Relaxed structures from a DFT study of Ti(OiPr)4 adsorbed on fluorinated rutile TiO2(110), with 5.2 terminal F and 5.2 bridging F per nm²

They can include metastable forms and reference structures, such as a clean host or a free molecule. Learned potentials proposed many of the starting structures, and made any amorphous part.

A slab (C12F16H44O100Ti49), relaxed in r2SCAN+rVV10 with the first 72 atoms held:
221
Lattice="13.4659 0 0 -6.2412 11.3637 0 0 0 35" pbc="T T F"
H 0.753 0.41 5
H 3.339 1.83 5
H 5.926 3.251 5
H 8.512 4.671 5
H -2.368 6.092 5
H 0.219 7.512 5
H 2.805 8.933 5
H 5.391 10.353 5
H 6.344 0.696 5.433
O 2.668 1.247 5.391
H 8.93 2.116 5.433
O 5.254 2.667 5.391
H 11.517 3.537 5.433
O 7.84 4.088 5.391
H 0.637 4.957 5.433
O 10.427 5.508 5.391
H 3.223 6.378 5.433
O -0.453 6.929 5.391
H 5.81 7.798 5.433
O 2.134 8.349 5.391
H 8.396 9.219 5.433
O 4.72 9.77 5.391
H -2.483 10.639 5.433
O 7.306 11.19 5.391
O 6.733 0 6.001
O 9.319 1.421 6.001
O -1.56 2.841 6.001
O 1.026 4.261 6.001
O 3.612 5.682 6.001
O 6.199 7.102 6.001
O -4.681 8.523 6.001
O -2.095 9.943 6.001
Ti 0 0 7.27
O 11.562 0.402 7.27
Ti 8.026 0.71 7.27
O 4.49 1.019 7.27
Ti 2.586 1.42 7.27
O 0.682 1.822 7.27
Ti 10.612 2.131 7.27
O 7.077 2.439 7.27
Ti 5.173 2.841 7.27
O 3.269 3.243 7.27
Ti -0.267 3.551 7.27
O 9.663 3.86 7.27
Ti 7.759 4.261 7.27
O 5.855 4.663 7.27
Ti 2.319 4.972 7.27
O -1.217 5.28 7.27
Ti -3.121 5.682 7.27
O 8.441 6.084 7.27
Ti 4.905 6.392 7.27
O 1.37 6.7 7.27
Ti -0.534 7.102 7.27
O -2.438 7.504 7.27
Ti 7.492 7.813 7.27
O 3.956 8.121 7.27
Ti 2.052 8.523 7.27
O 0.148 8.925 7.27
Ti -3.388 9.233 7.27
O 6.542 9.541 7.27
Ti 4.638 9.943 7.27
O 2.735 10.345 7.27
Ti -0.801 10.654 7.27
O -4.337 10.962 7.27
O 6.733 0 8.538
O 9.319 1.421 8.538
O -1.56 2.841 8.538
O 1.026 4.261 8.538
O 3.612 5.682 8.538
O 6.199 7.102 8.538
O -4.681 8.523 8.538
O -2.095 9.943 8.538
O 2.603 1.407 9.287
O 5.199 2.837 9.284
O 7.779 4.258 9.295
O -3.109 5.672 9.296
O -0.527 7.089 9.286
O 2.073 8.512 9.287
O 4.657 9.927 9.294
O -6.218 11.351 9.293
O 4.838 0.372 10.53
Ti 1.294 0.709 10.539
O 11.227 1.023 10.529
O 7.412 1.794 10.521
O 0.374 2.45 10.515
O 10.022 3.221 10.534
Ti 6.449 3.506 10.532
O 2.949 3.867 10.521
Ti 1.036 4.251 10.471
O -0.843 4.658 10.523
Ti 9.075 4.964 10.533
O 5.535 5.288 10.54
Ti 3.62 5.671 10.506
O 1.741 6.069 10.526
Ti -1.757 6.395 10.54
O 8.11 6.702 10.544
Ti 6.207 7.089 10.495
O 4.321 7.486 10.545
O -2.78 8.117 10.541
Ti -4.663 8.513 10.499
O 6.903 8.905 10.546
Ti 3.37 9.244 10.542
O -0.197 9.535 10.523
Ti -2.082 9.937 10.509
O -3.984 10.319 10.547
O 2.384 10.949 10.515
Ti 0.506 11.353 10.474
Ti 9.345 1.419 10.582
Ti 3.869 2.107 10.618
Ti 11.901 2.822 10.578
Ti 0.807 7.822 10.613
Ti 5.953 10.642 10.613
O -0.008 0.013 11.843
O 2.613 1.405 11.824
O 5.189 2.837 11.825
O 7.804 4.229 11.85
O -0.522 7.092 11.828
O 2.064 8.507 11.824
O 4.649 9.967 11.844
O 10.354 5.646 11.857
O 9.252 1.372 12.478
O -1.475 2.873 12.474
O 1.095 4.29 12.485
O 3.639 5.677 12.52
O 6.211 7.123 12.518
O -4.678 8.528 12.53
O -2.096 9.922 12.531
O 0.449 11.322 12.491
Ti -0.272 3.554 13.55
Ti 8.039 0.726 13.566
O 0.723 1.848 13.748
Ti 4.882 6.45 13.682
Ti 7.441 7.927 13.718
Ti -3.41 9.296 13.708
O 4.519 0.986 13.818
O 7.09 2.409 13.818
O 3.272 3.26 13.779
Ti 7.698 4.327 13.765
O 5.881 4.692 13.798
Ti 2.365 4.895 13.751
O -1.202 5.255 13.816
Ti -3.128 5.775 13.785
O 8.437 6.09 13.763
O 1.404 6.667 13.802
O -2.453 7.503 13.831
O 3.988 8.089 13.801
O 0.14 8.93 13.795
O 6.55 9.551 13.794
O 2.708 10.332 13.758
Ti -0.745 10.577 13.751
O -4.311 10.925 13.811
Ti 13.385 0.13 13.909
Ti 2.615 1.384 13.92
Ti 5.215 2.776 13.912
Ti -0.485 7.033 13.915
Ti 2.087 8.482 13.919
Ti 4.585 10.085 13.913
O 11.517 0.501 13.995
O 9.743 3.735 13.952
Ti 10.49 2.379 14.828
F 1.089 4.281 15.004
F 3.658 5.676 15.027
F 6.214 7.11 15.005
F 8.779 8.514 15.03
F -2.096 9.915 15.04
F 0.458 11.32 15.011
F -1.163 2.909 15.144
F 9.078 1.129 15.161
F 0.067 0.022 15.678
F 2.592 1.437 15.681
F 5.126 2.926 15.67
F 7.875 4.268 15.674
F 10.201 5.618 15.687
F -0.497 7.111 15.679
F 2.06 8.524 15.68
F 4.613 9.895 15.68
O 10.217 2.902 16.525
H 11.368 1.161 16.592
H 7.004 1.812 17.064
H 7.058 8.245 17.052
H 5.378 6.344 17.158
H -2.82 7.718 17.196
C 10.907 1.874 17.314
Ti 8.959 4.997 17.334
O 7.978 6.47 17.361
H -0.799 3.128 17.5
H -1.273 5.76 17.491
H 9.155 0.625 17.551
H 6.087 4.021 17.831
C 7.095 7.476 17.833
H 5.528 1.67 18.017
C 5.702 6.905 18.035
H -1.296 8.162 17.972
C 6.581 1.953 18.058
C 12.012 2.519 18.12
C -2.216 7.588 18.095
C 9.919 1.105 18.158
H 4.99 7.715 18.203
C -1.885 6.124 18.325
O 8.06 3.837 18.362
O 10.395 5.336 18.351
C 6.706 3.403 18.491
H -0.856 1.736 18.589
H 10.462 0.33 18.701
H 7.093 1.295 18.761
H 9.443 1.781 18.867
H 11.564 3.147 18.89
H 5.683 6.24 18.9
H 8.602 8.582 18.915
H -2.765 7.983 18.951
C 7.648 8.095 19.104
H 6.948 8.839 19.487
C -1.136 5.926 19.632
H -0.218 6.518 19.626
H -0.868 4.882 19.786
C 6.281 3.599 19.936
H 7.789 7.324 19.865
H 5.23 3.332 20.061
H 6.418 4.635 20.247
H -1.755 6.253 20.47
H 6.882 2.964 20.59

A slab (C12F16H44O100Ti49), relaxed in r2SCAN+rVV10 with the first 72 atoms held:
221
Lattice="13.4659 0 0 -6.2412 11.3637 0 0 0 35" pbc="T T F"
H 0.753 0.41 5
H 3.339 1.83 5
H 5.926 3.251 5
H 8.512 4.671 5
H -2.368 6.092 5
H 0.219 7.512 5
H 2.805 8.933 5
H 5.391 10.353 5
H 6.344 0.696 5.433
O 2.668 1.247 5.391
H 8.93 2.116 5.433
O 5.254 2.667 5.391
H 11.517 3.537 5.433
O 7.84 4.088 5.391
H 0.637 4.957 5.433
O 10.427 5.508 5.391
H 3.223 6.378 5.433
O -0.453 6.929 5.391
H 5.81 7.798 5.433
O 2.134 8.349 5.391
H 8.396 9.219 5.433
O 4.72 9.77 5.391
H -2.483 10.639 5.433
O 7.306 11.19 5.391
O 6.733 0 6.001
O 9.319 1.421 6.001
O -1.56 2.841 6.001
O 1.026 4.261 6.001
O 3.612 5.682 6.001
O 6.199 7.102 6.001
O -4.681 8.523 6.001
O -2.095 9.943 6.001
Ti 0 0 7.27
O 11.562 0.402 7.27
Ti 8.026 0.71 7.27
O 4.49 1.019 7.27
Ti 2.586 1.42 7.27
O 0.682 1.822 7.27
Ti 10.612 2.131 7.27
O 7.077 2.439 7.27
Ti 5.173 2.841 7.27
O 3.269 3.243 7.27
Ti -0.267 3.551 7.27
O 9.663 3.86 7.27
Ti 7.759 4.261 7.27
O 5.855 4.663 7.27
Ti 2.319 4.972 7.27
O -1.217 5.28 7.27
Ti -3.121 5.682 7.27
O 8.441 6.084 7.27
Ti 4.905 6.392 7.27
O 1.37 6.7 7.27
Ti -0.534 7.102 7.27
O -2.438 7.504 7.27
Ti 7.492 7.813 7.27
O 3.956 8.121 7.27
Ti 2.052 8.523 7.27
O 0.148 8.925 7.27
Ti -3.388 9.233 7.27
O 6.542 9.541 7.27
Ti 4.638 9.943 7.27
O 2.735 10.345 7.27
Ti -0.801 10.654 7.27
O -4.337 10.962 7.27
O 6.733 0 8.538
O 9.319 1.421 8.538
O -1.56 2.841 8.538
O 1.026 4.261 8.538
O 3.612 5.682 8.538
O 6.199 7.102 8.538
O -4.681 8.523 8.538
O -2.095 9.943 8.538
O 2.603 1.41 9.287
O 5.199 2.839 9.285
O 7.778 4.259 9.296
O -3.109 5.675 9.296
O -0.526 7.09 9.286
O 2.074 8.514 9.287
O 4.656 9.929 9.294
O -6.218 11.352 9.293
O 4.836 0.374 10.526
Ti 1.283 0.703 10.543
O 11.227 1.024 10.53
O 7.411 1.796 10.521
O 0.373 2.45 10.517
O 10.021 3.221 10.532
Ti 6.442 3.504 10.539
O 2.95 3.87 10.523
Ti 1.033 4.25 10.472
O -0.842 4.659 10.52
Ti 9.062 4.958 10.537
O 5.534 5.29 10.543
Ti 3.615 5.673 10.508
O 1.74 6.07 10.526
Ti -1.769 6.39 10.533
O 8.11 6.702 10.546
Ti 6.202 7.087 10.496
O 4.321 7.487 10.545
O -2.782 8.118 10.542
Ti -4.669 8.512 10.496
O 6.899 8.905 10.544
Ti 3.356 9.24 10.539
O -0.197 9.537 10.523
Ti -2.086 9.937 10.506
O -3.985 10.32 10.545
O 2.382 10.95 10.516
Ti 0.5 11.355 10.473
Ti 9.342 1.419 10.58
Ti 3.859 2.104 10.612
Ti 11.899 2.822 10.579
Ti 0.793 7.818 10.619
Ti 5.941 10.636 10.611
O 13.457 0.014 11.843
O 2.612 1.406 11.824
O 5.189 2.839 11.827
O -0.525 7.098 11.827
O 2.066 8.503 11.824
O 4.649 9.968 11.844
O 7.806 4.236 11.854
O 10.362 5.638 11.852
O 9.251 1.377 12.476
O -1.476 2.88 12.475
O 1.095 4.293 12.486
O 3.638 5.685 12.526
O 6.206 7.122 12.525
O 8.776 8.533 12.522
O -2.096 9.931 12.525
O 0.442 11.331 12.489
Ti 8.036 0.729 13.559
Ti -0.276 3.562 13.554
O 0.721 1.85 13.75
Ti 4.88 6.45 13.697
Ti 7.434 7.931 13.716
Ti -3.411 9.293 13.69
O 4.517 0.989 13.819
O 7.092 2.418 13.825
O 3.27 3.263 13.775
Ti 7.699 4.329 13.784
O 5.883 4.697 13.804
Ti 2.366 4.891 13.751
O -1.188 5.265 13.813
Ti -3.128 5.778 13.775
O 8.449 6.095 13.768
O 1.394 6.672 13.819
O -2.465 7.508 13.804
O 3.987 8.093 13.811
O 0.143 8.941 13.781
O 6.545 9.553 13.796
O 2.704 10.336 13.75
Ti -0.747 10.58 13.753
O -4.315 10.928 13.807
Ti 13.385 0.135 13.908
Ti 2.612 1.38 13.919
Ti 5.213 2.777 13.907
Ti -0.487 7.043 13.915
Ti 2.086 8.486 13.92
Ti 4.582 10.091 13.908
O 11.514 0.508 13.99
O 9.741 3.729 13.954
Ti 10.49 2.371 14.824
F 1.09 4.28 15.007
F 3.653 5.676 15.033
F 6.218 7.108 15.022
F 8.781 8.52 15.015
F -2.102 9.913 15.032
F 0.455 11.326 15.009
F -1.166 2.909 15.148
F 9.068 1.131 15.154
F 0.062 0.019 15.678
F 2.59 1.438 15.68
F 5.117 2.933 15.663
F 7.892 4.311 15.683
F 10.284 5.59 15.675
F -0.568 7.187 15.673
F 2.048 8.54 15.681
F 4.604 9.914 15.678
H 11.228 1.052 16.55
O 10.216 2.878 16.531
H 7.176 8.17 16.947
H 6.919 1.885 17.126
H -0.545 5.242 17.237
C 10.833 1.783 17.295
Ti 9.096 4.97 17.341
H -3.909 8.858 17.346
O 8.307 6.55 17.387
H 8.978 0.687 17.52
H -0.733 2.808 17.484
H 6.142 4.189 17.732
C 7.74 7.782 17.801
H -2.168 7.028 17.918
C 9.789 1.078 18.129
H 5.427 1.877 18.066
C 6.492 2.108 18.104
C 12.001 2.297 18.104
C -0.559 5.654 18.246
C -4.631 8.771 18.158
H 0.172 6.462 18.288
H -5.066 9.757 18.332
O 8.075 3.903 18.36
O 10.549 5.174 18.369
C 6.691 3.572 18.455
H 10.267 0.242 18.642
H 12.489 1.445 18.581
C -1.939 6.188 18.585
H 5.996 6.837 18.649
H 6.964 1.47 18.854
H 9.383 1.772 18.863
H 11.64 2.985 18.867
C 6.776 7.538 18.947
H -0.264 4.877 18.954
H -4.107 8.456 19.062
H 6.303 8.476 19.243
H 7.31 7.129 19.807
C 6.217 3.879 19.865
H 5.151 3.66 19.958
C -2.033 6.635 20.034
H 6.38 4.926 20.113
H -1.346 7.463 20.222
H -3.045 6.958 20.277
H 6.763 3.263 20.582
H -1.77 5.807 20.696

A slab (C12F16H44O100Ti49), relaxed in r2SCAN+rVV10 with the first 72 atoms held:
221
Lattice="13.4659 0 0 -6.2412 11.3637 0 0 0 35" pbc="T T F"
H 0.753 0.41 5
H 3.339 1.83 5
H 5.926 3.251 5
H 8.512 4.671 5
H -2.368 6.092 5
H 0.219 7.512 5
H 2.805 8.933 5
H 5.391 10.353 5
H 6.344 0.696 5.433
O 2.668 1.247 5.391
H 8.93 2.116 5.433
O 5.254 2.667 5.391
H 11.517 3.537 5.433
O 7.84 4.088 5.391
H 0.637 4.957 5.433
O 10.427 5.508 5.391
H 3.223 6.378 5.433
O -0.453 6.929 5.391
H 5.81 7.798 5.433
O 2.134 8.349 5.391
H 8.396 9.219 5.433
O 4.72 9.77 5.391
H -2.483 10.639 5.433
O 7.306 11.19 5.391
O 6.733 0 6.001
O 9.319 1.421 6.001
O -1.56 2.841 6.001
O 1.026 4.261 6.001
O 3.612 5.682 6.001
O 6.199 7.102 6.001
O -4.681 8.523 6.001
O -2.095 9.943 6.001
Ti 0 0 7.27
O 11.562 0.402 7.27
Ti 8.026 0.71 7.27
O 4.49 1.019 7.27
Ti 2.586 1.42 7.27
O 0.682 1.822 7.27
Ti 10.612 2.131 7.27
O 7.077 2.439 7.27
Ti 5.173 2.841 7.27
O 3.269 3.243 7.27
Ti -0.267 3.551 7.27
O 9.663 3.86 7.27
Ti 7.759 4.261 7.27
O 5.855 4.663 7.27
Ti 2.319 4.972 7.27
O -1.217 5.28 7.27
Ti -3.121 5.682 7.27
O 8.441 6.084 7.27
Ti 4.905 6.392 7.27
O 1.37 6.7 7.27
Ti -0.534 7.102 7.27
O -2.438 7.504 7.27
Ti 7.492 7.813 7.27
O 3.956 8.121 7.27
Ti 2.052 8.523 7.27
O 0.148 8.925 7.27
Ti -3.388 9.233 7.27
O 6.542 9.541 7.27
Ti 4.638 9.943 7.27
O 2.735 10.345 7.27
Ti -0.801 10.654 7.27
O -4.337 10.962 7.27
O 6.733 0 8.538
O 9.319 1.421 8.538
O -1.56 2.841 8.538
O 1.026 4.261 8.538
O 3.612 5.682 8.538
O 6.199 7.102 8.538
O -4.681 8.523 8.538
O -2.095 9.943 8.538
O 2.604 1.405 9.286
O 5.2 2.835 9.289
O 7.779 4.254 9.293
O -3.1 5.675 9.293
O -0.526 7.087 9.28
O 2.075 8.513 9.289
O 4.653 9.925 9.297
O -6.22 11.348 9.296
O 4.84 0.371 10.526
O 11.226 1.021 10.522
O 7.414 1.791 10.534
O 0.375 2.447 10.514
O 10.025 3.222 10.534
O 2.955 3.869 10.514
Ti 1.038 4.252 10.471
O -0.84 4.656 10.53
O 5.534 5.288 10.543
Ti 3.623 5.671 10.508
O 1.74 6.068 10.525
Ti -1.783 6.381 10.481
O 8.112 6.702 10.539
Ti 6.207 7.092 10.499
O -2.781 8.114 10.542
Ti -4.664 8.511 10.496
O 6.898 8.903 10.545
O -0.197 9.532 10.514
Ti -2.08 9.937 10.506
O -3.986 10.318 10.549
O 2.388 10.951 10.523
Ti 0.508 11.352 10.47
Ti 1.307 0.714 10.578
Ti 9.349 1.42 10.583
Ti 3.883 2.113 10.568
Ti 11.904 2.821 10.583
Ti 6.453 3.51 10.601
Ti 9.015 4.932 10.553
O 4.324 7.488 10.552
Ti 0.834 7.835 10.585
Ti 3.397 9.258 10.578
Ti 5.974 10.655 10.589
O 13.451 0.014 11.845
O 2.616 1.409 11.819
O 5.188 2.829 11.829
O 7.802 4.242 11.844
O -0.521 7.095 11.824
O 2.059 8.502 11.829
O 10.362 5.641 11.853
O 4.648 9.971 11.852
O 9.28 1.389 12.491
O -1.484 2.845 12.477
O 1.12 4.269 12.475
O 3.645 5.68 12.521
O 6.222 7.113 12.535
O 8.762 8.516 12.524
O -2.09 9.924 12.516
O 0.45 11.306 12.484
Ti 8.036 0.737 13.545
Ti -0.265 3.541 13.535
Ti 2.392 4.852 13.742
O -1.174 5.24 13.737
Ti 10.335 5.684 13.723
Ti 4.892 6.434 13.696
Ti 7.428 7.942 13.74
Ti -3.359 9.179 13.673
Ti -0.745 10.578 13.745
O 4.53 0.971 13.8
O 0.73 1.832 13.756
O 7.106 2.411 13.8
O 3.298 3.255 13.792
O 5.865 4.681 13.812
O 8.473 6.08 13.819
O 1.398 6.666 13.809
Ti -0.456 7.017 13.772
O -2.464 7.513 13.76
O 3.983 8.081 13.817
O 0.13 8.916 13.815
O 6.538 9.55 13.806
O 2.703 10.324 13.752
O -4.327 10.918 13.804
Ti -0.026 0.115 13.939
Ti 2.63 1.306 13.904
Ti 5.219 2.782 13.928
Ti 7.718 4.324 13.939
Ti 2.099 8.481 13.934
Ti 4.582 10.104 13.927
O 11.509 0.518 14.049
O 9.753 3.788 14.032
Ti 10.541 2.29 14.822
F 1.094 4.269 14.984
F 3.651 5.671 15.029
F 6.223 7.104 15.035
F -4.676 8.519 15.025
F -2.116 9.914 15.015
F 0.453 11.319 15.006
F 9.054 1.101 15.14
F -1.147 2.95 15.142
F -0.632 7.003 15.639
F 0.079 0.005 15.702
F 2.615 1.433 15.668
F 5.188 2.824 15.692
F 7.72 4.276 15.712
F -2.929 5.791 15.703
F 2.029 8.519 15.701
F 4.583 9.884 15.686
O 10.336 2.564 16.516
H 1.643 6.051 16.76
H -0.508 9.295 16.773
H 8.065 6.391 17.036
H 7.782 2.207 17.275
Ti -1.913 6.324 17.326
H 0.686 3.744 17.382
H -2.66 10.469 17.394
H 9.852 0.862 17.532
H 8.809 7.932 17.524
H 2.74 4.979 17.647
C 9.88 1.938 17.736
C 1.809 5.547 17.71
O -0.587 5.258 17.782
O -1.772 8.044 17.763
C -0.946 9.204 17.774
C 8.253 7.06 17.877
C 0.655 4.619 18.042
H -1.226 11.33 17.961
C 8.497 2.459 18.057
C -1.811 10.414 18.075
H 8.526 3.543 18.167
H 7.292 7.404 18.264
O 10.231 5.779 18.417
H 11.896 1.893 18.495
H 1.926 6.307 18.485
H 0.786 8.16 18.51
C 10.913 2.252 18.799
C 0.175 9.022 18.778
H 0.817 9.905 18.785
H 8.162 2.014 18.997
H 10.956 3.33 18.966
C 9.039 6.341 18.96
H -2.186 10.366 19.099
H 8.448 5.493 19.33
C 0.686 4.167 19.491
H 10.634 1.756 19.731
H -0.14 3.492 19.712
H 1.624 3.648 19.696
H -3.478 8.09 19.776
H -0.233 8.875 19.78
C 9.392 7.247 20.127
H 0.616 5.034 20.152
H 8.482 7.632 20.592
H -3.502 6.7 20.877

The free adsorbate (C12H28O4Ti), relaxed in r2SCAN+rVV10:
45
C12H28O4Ti
Ti 0.117 0.015 -0.732
C -0.505 3.067 0.968
C -0.006 1.854 1.735
C -1.063 1.285 2.666
O 0.416 0.852 0.834
H 0.272 3.442 0.3
H -1.374 2.794 0.366
H -0.791 3.868 1.654
H 0.875 2.139 2.327
H -1.94 0.982 2.087
H -0.679 0.412 3.194
H -1.374 2.029 3.402
C -3.115 -1.276 -0.81
C -2.861 0.046 -1.517
C -3.759 1.156 -0.998
O -1.514 0.441 -1.37
H -2.446 -2.049 -1.189
H -2.939 -1.164 0.264
H -4.147 -1.6 -0.959
H -3.042 -0.084 -2.593
H -3.531 2.097 -1.501
H -4.81 0.914 -1.171
H -3.608 1.291 0.075
C 0.088 -2.463 1.842
C 0.308 -2.88 0.397
C 1.642 -3.581 0.198
O 0.242 -1.757 -0.453
H 0.114 -3.333 2.501
H 0.867 -1.763 2.151
H -0.878 -1.969 1.956
H -0.501 -3.56 0.094
H 2.458 -2.925 0.507
H 1.783 -3.836 -0.853
H 1.688 -4.497 0.789
C 3.496 -0.282 -1.222
C 2.748 0.824 -1.951
C 3.029 2.193 -1.352
O 1.357 0.574 -1.934
H 4.576 -0.136 -1.295
H 3.245 -1.255 -1.645
H 3.221 -0.284 -0.163
H 3.054 0.825 -3.006
H 4.092 2.432 -1.411
H 2.468 2.962 -1.884
H 2.726 2.205 -0.302

A slab (F16H16O96Ti48), relaxed in r2SCAN+rVV10 with the first 72 atoms held:
176
Lattice="13.4659 0 0 -6.2412 11.3637 0 0 0 28" pbc="T T F"
H 0.753 0.41 5
H 3.339 1.83 5
H 5.926 3.251 5
H 8.512 4.671 5
H -2.368 6.092 5
H 0.219 7.512 5
H 2.805 8.933 5
H 5.391 10.353 5
H 6.344 0.696 5.433
O 2.668 1.247 5.391
H 8.93 2.116 5.433
O 5.254 2.667 5.391
H 11.517 3.537 5.433
O 7.84 4.088 5.391
H 0.637 4.957 5.433
O 10.427 5.508 5.391
H 3.223 6.378 5.433
O -0.453 6.929 5.391
H 5.81 7.798 5.433
O 2.134 8.349 5.391
H 8.396 9.219 5.433
O 4.72 9.77 5.391
H -2.483 10.639 5.433
O 7.306 11.19 5.391
O 6.733 0 6.001
O 9.319 1.421 6.001
O -1.56 2.841 6.001
O 1.026 4.261 6.001
O 3.612 5.682 6.001
O 6.199 7.102 6.001
O -4.681 8.523 6.001
O -2.095 9.943 6.001
Ti 0 0 7.27
O 11.562 0.402 7.27
Ti 8.026 0.71 7.27
O 4.49 1.019 7.27
Ti 2.586 1.42 7.27
O 0.682 1.822 7.27
Ti 10.612 2.131 7.27
O 7.077 2.439 7.27
Ti 5.173 2.841 7.27
O 3.269 3.243 7.27
Ti -0.267 3.551 7.27
O 9.663 3.86 7.27
Ti 7.759 4.261 7.27
O 5.855 4.663 7.27
Ti 2.319 4.972 7.27
O -1.217 5.28 7.27
Ti -3.121 5.682 7.27
O 8.441 6.084 7.27
Ti 4.905 6.392 7.27
O 1.37 6.7 7.27
Ti -0.534 7.102 7.27
O -2.438 7.504 7.27
Ti 7.492 7.813 7.27
O 3.956 8.121 7.27
Ti 2.052 8.523 7.27
O 0.148 8.925 7.27
Ti -3.388 9.233 7.27
O 6.542 9.541 7.27
Ti 4.638 9.943 7.27
O 2.735 10.345 7.27
Ti -0.801 10.654 7.27
O -4.337 10.962 7.27
O 6.733 0 8.538
O 9.319 1.421 8.538
O -1.56 2.841 8.538
O 1.026 4.261 8.538
O 3.612 5.682 8.538
O 6.199 7.102 8.538
O -4.681 8.523 8.538
O -2.095 9.943 8.538
O 2.606 1.41 9.28
O 5.193 2.83 9.28
O 7.779 4.251 9.28
O -3.1 5.671 9.28
O -0.514 7.092 9.28
O 2.073 8.512 9.279
O 4.658 9.933 9.28
O -6.221 11.353 9.279
O 4.853 0.38 10.541
O 11.231 1.028 10.529
Ti 9.337 1.411 10.498
O 7.44 1.8 10.542
O 0.351 2.448 10.53
Ti -1.545 2.836 10.498
O 10.026 3.221 10.541
O 2.938 3.869 10.53
Ti 1.043 4.252 10.498
O -0.853 4.641 10.542
O 5.524 5.289 10.53
Ti 3.627 5.677 10.498
O 1.733 6.061 10.542
O 8.11 6.71 10.529
Ti 6.216 7.093 10.497
O 4.32 7.482 10.542
O -2.77 8.13 10.53
Ti -4.666 8.518 10.498
O 6.905 8.902 10.541
O -0.183 9.551 10.53
Ti -2.077 9.934 10.498
O -3.974 10.323 10.542
O 2.403 10.971 10.53
Ti 0.507 11.359 10.499
Ti 1.346 0.723 10.571
Ti 3.933 2.143 10.57
Ti 6.519 3.563 10.571
Ti 9.105 4.984 10.57
Ti -1.774 6.404 10.571
Ti 0.812 7.825 10.57
Ti 3.398 9.245 10.571
Ti 5.985 10.666 10.569
O 0.015 0 11.817
O 2.602 1.421 11.817
O 5.188 2.841 11.817
O 7.775 4.262 11.818
O -3.105 5.682 11.817
O -0.518 7.103 11.817
O 2.068 8.523 11.817
O 4.654 9.944 11.817
O 9.336 1.413 12.52
O -1.545 2.834 12.52
O 1.042 4.254 12.52
O 3.628 5.675 12.52
O 6.215 7.095 12.52
O -4.666 8.516 12.52
O -2.079 9.936 12.52
O 0.507 11.357 12.52
Ti 7.999 0.782 13.711
Ti 10.586 2.202 13.711
Ti -0.294 3.623 13.711
Ti 2.292 5.043 13.711
Ti 4.879 6.463 13.71
Ti 7.465 7.884 13.712
Ti -3.414 9.304 13.71
Ti -0.828 10.725 13.711
O 11.561 0.428 13.803
O 4.521 0.987 13.766
O 0.681 1.849 13.803
O 7.108 2.408 13.766
O 3.268 3.269 13.804
O 9.694 3.827 13.768
O 5.854 4.69 13.803
O -1.186 5.248 13.766
O 8.441 6.11 13.803
O 1.4 6.669 13.766
O -2.439 7.531 13.803
O 3.987 8.089 13.766
O 0.147 8.951 13.804
O 6.573 9.509 13.767
O 2.733 10.371 13.803
O -4.307 10.93 13.766
Ti -0.018 0.059 13.898
Ti 2.568 1.479 13.898
Ti 5.154 2.899 13.898
Ti 7.74 4.321 13.898
Ti -3.139 5.74 13.898
Ti -0.553 7.162 13.897
Ti 2.034 8.581 13.898
Ti 4.619 10.002 13.898
F 6.743 0.004 15.018
F 9.329 1.424 15.018
F -1.55 2.844 15.018
F 1.035 4.266 15.018
F 3.622 5.686 15.017
F 6.208 7.106 15.018
F -4.671 8.526 15.018
F -2.085 9.947 15.017
F 2.63 1.365 15.648
F 5.216 2.787 15.648
F 7.801 4.21 15.649
F -3.079 5.632 15.649
F -0.491 7.047 15.648
F 2.096 8.469 15.648
F 4.681 9.891 15.648
F -6.2 11.313 15.649
